r2SCAN+rVV10 with HSE06 band edges predicts that S-site F (F_S) in Ac2BiRb3S6 [C2/m, #12] (site 8j at 0.23 0.34 0.71) has a no. of unpaired e⁻ (charge +1) of 0.00, a no. of unpaired e⁻ (charge 0) of 1 and a no. of unpaired e⁻ (charge -1) of 0.00.

r2SCAN with HSE06 band edges predicts that a native O interstitial (O_i) in CaHNaO4Si [P21, #4] (remark: further charges may be stable) has a no. of unpaired e⁻ (charge +1) of 1, a no. of unpaired e⁻ (charge 0) of 0.00 and a no. of unpaired e⁻ (charge -2) of 0.00.